DFT results

According to r2SCAN, AlB<sub>3</sub>P<sub>4</sub> (Cm, no. 8) (under biaxial strain of +1.6% in the (010) plane, other dimensions fixed) has an energy relative to the unstrained cell of 7.661 meV/atom and a mean in-plane stress, positive in tension of 5.559 GPa.

According to optB88-vdW, Ta<sub>2</sub>Mo (P4/mmm, no. 123) has a volume of 17.3 Å³/atom.